Calculated properties

PBEsol predicts that a film, in (101) orientation, of Sc$_5$Pd$_4$Al (approx. thickness: 10 Å, orientation: {510} (parent cubic basis), substitution: Au for outermost Pd) has a density of states within about 0.2 eV of the Fermi level of 0.793 states/eV per atom.
r2SCAN+rVV10 predicts that HfPt$_3$Se$_5$Te$_3$ in No. 156 has a density of states within about 0.4 eV of the Fermi level of 0.280 states/eV per atom.
SOGGA gives Sc$_4$Rh$_2$AuCu in No. 166 (remark: doubtful: it includes the strain energy of another functional's geometry) a formation energy of -0.70 eV per atom.
PBEsol gives a neutral interstitial nitrogen atom in YPdAs in No. 129 (simulation box of 24 atoms) a density of states within about 0.4 eV of the Fermi level of 0.337 states/eV per atom.